First-principles data

1. interstitial oxygen near the interface between Si<sub>4</sub>O<sub>5</sub>N<sub>2</sub> and Si(001), 5.0 Å into the amorphous Si4O5N2 from interface 2, bonded to 1 N + 1 Si at charge 0, bonded to 2 Si at charge -2: HSE06 (remark: one site in one model; a metastable level; not converged with the cell's size; its depth differs with its charge; this method missed its lab check) transition level above valence band of amorphous Si4O5N2 (-1/-2) 2.77 eV, transition level below conduction band of amorphous Si4O5N2 (-1/-2) 3.23 eV